DFT results

According to r2SCAN, the (001) surface of HfZrSb (Pnma) has a work function of 3.9 eV.

At the PBEsol level, the (100) facet of A15 Nb3Pt shows a work function of 4.2 eV.